DFT results

Task: estimate the PBE0 result for SrSO$_3$ (space group P2$_1$/m, #11).
Answer: computed largest energy gap near the Fermi level 6.709 eV and computed HOMO-LUMO gap 6.709 eV